crystal	space group	method	result
Heusler InTiCu$_{2}$	#225	DFT (r2SCAN)	theoretical density 8.08 g/cm^3; energy above the convex hull of competing phases 3 meV/atom; cohesive energy E$_{c}$ 3.87 eV atom⁻¹; DOS at the Fermi level 0.45 per eV per atom
Cu6Hg2Zn3S9	I-4m2	DFT (r2SCAN)	formation energy per atom -0.44 eV atom⁻¹
Au$_{2}$LuCa	#225	DFT (r2SCAN)	theoretical density 11.42 g/cm^3; energy above the convex hull of competing phases 62 meV/atom; cohesive energy E$_{c}$ 4.15 eV atom⁻¹; DOS at the Fermi level 0.62 per eV per atom
thorium nitride fluoride (0001)	#166	DFT (r2SCAN)	E$_{vac}$ − E$_{VBM}$ (slab's XC functional) 4.32 eV; electron affinity calculated with the slab's functional 1.75 eV